Calculated properties

rhombohedral Co2Cu3 in R-3m, #166, under biaxial strain of -1.5% in the (0001) plane by LDA -> density of states within about 0.2 eV of the Fermi level 0.954 states/eV per atom, spin polarisation near the Fermi level -54.25 %, largest spin moment on one atom 1.367 μB